Computed values

We ran r²SCAN on orthorhombic Ti3Mo (space group Amm2) and found that its formation energy per atom is 0.0 eV atom⁻¹.

When hexagonal HfPdIn (space group P63/mmc) is calculated with r²SCAN, the e-ph resistivity at 300 K (I ∥ ab) is 47.14 μΩ cm, the phonon-induced electrical resistivity in the c direction at 300 K is 13.22 μΩ cm, the dimensionless electron–phonon coupling λ_el-ph is 0.546 and the electronic mean free path at T = 300 K is 4.893 nm.

We ran r²SCAN on orthorhombic Na3Li3TePo2 (space group Imm2) and found that its volume per atom is 29 Å3/atom.

We ran HSE06 on rhombohedral Mg2SbN (space group R-3m) (on the lattice of Mg2BiN) and found that its lowest zone-centre optic mode frequency (negative when imaginary) is 42.33 cm^-1.